Computed values

compound; symmetry; measured; functional; remark; result
tetragonal IrAuSn4; No. 123; -; r²SCAN; -; "colour parameter L* 81; a* value -3; CIELAB b* 7; C* value in CIELAB color space 8"
NiVTe2; Pmna; -; r2SCAN+rVV10; -; V-projected spin moment magnitude from a calculation with spin-orbit coupling 1.73 μ_B
hexagonal Sn2TaNbSe4; No. 187; -; r²SCAN; -; "unscreened free-carrier plasma energy ħω_p 3.89 eV; smallest principal value of unscreened ħω_p 1.43 eV; lowest plasmon energy 19.15 eV; absorptance averaged over the solar spectrum in the opaque limit 51 %; visible light transmission (VLT) through a 10 nm film 44 %; width of the hyperbolic region 0.32 eV"
monoclinic K2BaHg2Se4; No. 12; -; r2SCAN+rVV10; -; calculated minimum direct band gap with spin-orbit coupling 1.01 eV
tetragonal MnAgZn4; No. 123; -; r²SCAN; -; "imaginary part of the dielectric constant due to interband transitions at 3 eV 13; imaginary part of the dielectric constant due to interband transitions at 5 eV 4.2"
monoclinic Ag2Au3; No. 12; -; r²SCAN; -; density of states at the Fermi level with spin-orbit coupling 0.25 per eV per atom
monoclinic Ba2Sn2Sb3; No. 12; -; HSE; -; calculated Eg (with SOC) 0.00 eV
tetragonal tungstic oxide; No. 130; WO3 (P21/c): density 7.16 g/cm³; r²SCAN; -; density 7.11 g/cm^3
hexagonal Cs6TcP4; No. 186; -; r2SCAN+rVV10; -; largest spin magnetic moment in an atom-centered sphere 0.18 μ_B
orthorhombic Ag3AuTe2; No. 72; -; r2SCAN+rVV10; -; "colour parameter L* 72; a* value 0.00; CIELAB b* -2; C* value in CIELAB color space 2"
monoclinic Hf3ZnAl3; No. 12; -; r²SCAN; -; "ωp 4.48 eV; Fermi-surface rms average of vF 5.54 ×10⁵ m/s; ρ0 × λ 14.1 ×10⁻¹⁶ Ω m²; min. plasma freq. 2.77 eV; max. plasma freq. 6.36 eV; resistivity scaling figure of merit ρλ for the best axis 7.43 ×10⁻¹⁶ Ω m²"
rhombohedral CsTl2GaF6; No. 166; -; r²SCAN; -; "main component Vzz of the EFG tensor at Ga 1.18 ×10²¹ V/m²; EFG asymmetry (Ga) 0.00; magnitude of CQ(Ga) 4.89 MHz; highest-frequency Ga NQR line 2.45 MHz; main component Vzz of the EFG tensor at F 7.26 ×10²¹ V/m²; EFG asymmetry (F) 0.08"
monoclinic RbMn3FeO8; No. 8; -; r2SCAN+U; -; total magnetic moment per atom 0.0 μB/atom
orthorhombic LaPdIn4; No. 63; -; r²SCAN; -; "imaginary part of the dielectric constant due to interband transitions at 0.5 eV 88; imaginary part of the dielectric constant due to interband transitions at 0.75 eV 53; imaginary part of the dielectric constant due to interband transitions at 1 eV 41; imaginary part of the dielectric constant due to interband transitions at 1.25 eV 38; imaginary part of the dielectric constant due to interband transitions at 1.5 eV 36; imaginary part of the dielectric constant due to interband transitions at 2 eV 21"
YPd2Ag3; P6/mmm; -; r²SCAN; -; ΔEf -0.3 eV/atom
tetragonal Ca2Pt3InGe4; No. 115; -; r²SCAN; -; compression modulus 103 GPa
CuInSn; C2/m; -; r²SCAN; -; "ωp 6.68 eV; Fermi-surface rms average of vF 9.99 ×10⁵ m/s; ρ0 × λ 11.9 ×10⁻¹⁶ Ω m²; min. plasma freq. 6.08 eV; max. plasma freq. 7.15 eV; resistivity scaling figure of merit ρλ for the best axis 10.8 ×10⁻¹⁶ Ω m²"
monoclinic Rb2BaThO4; No. 10; -; r²SCAN; -; "energy above the ground-state hull 10 meV atom⁻¹; E_coh 5.35 eV/atom; density 6.03 g/cm^3; formation energy E_f calculated with spin–orbit coupling (SOC) -2.741 eV/atom"
Zr2Zn3Sn; Fmmm; -; r²SCAN; -; "smallest zinc–zinc separation d_min 2.44 Å; Zn–Sn nearest-neighbor distance 2.63 Å; Zr–Zn nearest-neighbor distance 2.93 Å; Zr–Sn nearest-neighbor distance 3.02 Å"
monoclinic FeNi5; No. 12; -; r²SCAN; metallic, and in good metals electrons carry most of the heat; "bulk/shear modulus ratio 2.14; longitudinal sound velocity 6.18 km s⁻¹; transverse sound velocity 3.31 km s⁻¹; mean acoustic wave velocity 3.70 km s⁻¹; Debye temperature (ΘD) 500 K; minimum lattice thermal conductivity 1.5 W/m-K"
monoclinic CuSbTe; No. 12; -; r2SCAN+rVV10; -; "elastic modulus c11 31.4 GPa; elastic modulus c12 9.6 GPa; elastic modulus c13 9.1 GPa; elastic modulus c22 93.4 GPa; elastic modulus c23 25.6 GPa; elastic modulus c33 55.8 GPa"
monoclinic ThRuIn; No. 12; -; r²SCAN; -; "Th–Ru nearest-neighbor distance 2.59 Å; Ru–In nearest-neighbor distance 2.75 Å"
rhombohedral Mn3SnBr8; No. 166; -; r2SCAN+U+rVV10; -; "hole eff. mass (ab plane) 1.4 mₑ; c-axis hole mass mh,c 7.4 mₑ"
Pd3SnSb; Cm; -; r²SCAN; -; "PDOS(EF) of palladium 4d orbitals per eV per atom of Pd 0.23; PDOS(EF) of tin 5s orbitals per eV per atom of Sn 0.068; PDOS(EF) of tin 5p orbitals per eV per atom of Sn 0.37; PDOS(EF) of antimony 5s orbitals per eV per atom of Sb 0.074; PDOS(EF) of antimony 5p orbitals per eV per atom of Sb 0.45"
orthorhombic SrCa5Au6; No. 65; -; r²SCAN; -; "imaginary part of the dielectric constant due to interband transitions at 0.5 eV 13; imaginary part of the dielectric constant due to interband transitions at 0.75 eV 5.0; imaginary part of the dielectric constant due to interband transitions at 1 eV 3.6; imaginary part of the dielectric constant due to interband transitions at 1.25 eV 3.3; imaginary part of the dielectric constant due to interband transitions at 1.5 eV 3.2; imaginary part of the dielectric constant due to interband transitions at 2 eV 3.5"
Zr3N; R-3c; -; r²SCAN; -; ΔEf -1.0 eV/atom
ZrNbAlC; P-6m2; -; r²SCAN; -; compression modulus 159 GPa
NaPuVBr6; P-31c; -; HSE; -; "highest Pu on-site moment magnitude within atom-centered spheres 4.81 μ_B; highest V on-site moment magnitude within atom-centered spheres 2.59 μ_B"
triclinic AgGaIBr3; No. 1; -; r2SCAN+rVV10; -; "elastic modulus c45 0.5 GPa; elastic modulus c46 1.0 GPa; elastic modulus c56 0.5 GPa"
rhombohedral Pt2CuGa3; No. 167; -; r²SCAN; -; density 11.1 g/cm^3
orthorhombic YIr2B2; No. 70; -; r²SCAN; -; "PDOS(EF) of yttrium 4d orbitals per eV per atom of Y 0.87; PDOS(EF) of iridium 5d orbitals per eV per atom of Ir 0.29; PDOS(EF) of boron 2p orbitals per eV per atom of B 0.20"
LaRh2GaSn; P4/nmm; -; r²SCAN; -; "average Bader volume per La atom 22.0 Å^3; average Bader volume per Rh atom 21.9 Å^3; average Bader volume per Ga atom 15.5 Å^3; average Bader volume per Sn atom 20.6 Å^3"